Calculated properties

Calculations on KAuTe (space group #194) with r²SCAN yield a heat of formation of -0.77 eV per atom.

With G0W0 from r2SCAN (with r2SCAN's spin-orbit coupling added), we obtain for MgCdAs4 (space group #22) a calculated lowest direct energy gap at the G0W0 level including spin–orbit interaction of 1.62 eV and a calculated minimum direct gap minus fundamental gap from G0W0 with spin-orbit coupling of 0.00 eV.

With r²SCAN, we obtain for Mg5Zn4O9 (space group #36) an incompressibility of 135 GPa.

With r2SCAN+rVV10, we obtain for La4Ga3Si3ClF (space group R3m) a D_calc of 5.54 g/cm^3, a decomposition energy ΔEd (compound minus competing phases) of 66 meV/atom, a cohesive energy of 4.97 eV per atom and an electronic DOS g(EF) of 0.22 per eV per atom.

With HSE, we obtain for FrMgSb (space group #194) a calculated band gap Eg of 1.05 eV.

Calculations on a (10-1)-oriented Y4Ga2O9 surface (space group #14) with r²SCAN yield an E_surf of 0.94 J/m2.

Calculations on Sc4AsSe3 (space group #139) with r2SCAN+rVV10 yield a modulus of rigidity (G) of 54 GPa and a modulus of elasticity of 134 GPa.

Calculations on a V_Cd^{0} center in Cd4Zn12Se15 (space group #217) with r²SCAN yield a ΔM_tot per vacancy of 0.00 Bohr magnetons.

Calculations on V2O4(SeO3) (space group #19) with r²SCAN yield a modulus of rigidity (G) of 9 GPa and a modulus of elasticity of 24 GPa.

With r2SCAN+rVV10, we obtain for KLi2AgP2O7 (space group #20) a net magnetic moment μ of 0.00 Bohr magnetons per atom.

Calculations on Bi6ThTcO8(NO3)8 (space group #8) with r2SCAN+rVV10 yield a D_calc of 5.95 g/cm^3, a decomposition energy ΔEd (compound minus competing phases) of 148 meV/atom and a cohesive energy of 4.17 eV per atom.

With r²SCAN, we obtain for YSiTe3 (space group #2) a heat of formation of -0.93 eV per atom.